We ran DFT-PBEsol on K2NaUCl6 [Fm-3m] and found that its magnetic moment per atom is 0.30 Bohr magnetons per atom.

When BaSrCo4O6 [C2/m] is calculated with BEEF-vdW, the magnetic moment per atom is 0.52 Bohr magnetons per atom.